Calculated properties

| Crystal | Space group | measured | Functional | Remark | Result |
|---|---|---|---|---|---|
| cadmium oxide (CdO) | P3m1 | CdO (monteponite (halite type), Fm-3m): refractive index 2.49 (at 589 nm) | DFT (r2SCAN) | - | photon energy at which the absorption coefficient reaches 10 μm⁻¹ 1.778 eV; power reflection coefficient at 589 nm 13.75 %; refractive index at a wavelength of 589 nm 1.984; optical extinction coefficient at a wavelength of 589 nm 0.544; refractive index at a wavelength of 193 nm 1.721; optical extinction coefficient at a wavelength of 193 nm 0.584 |
| FeSeO | P21/c | - | hybrid DFT (HSE06) | - | calculated bandgap energy 3.00 eV |
| Sr7Bi3O2 | I4/mmm | - | DFT (LDA) | - | N(E) within ~0.4 eV of EF 0.424 states/eV per atom |
| La2Mn3ZnSn4 | P-4m2 | - | DFT (r2SCAN) | not the ground state | net magnetic moment μ 1.13 μB/atom |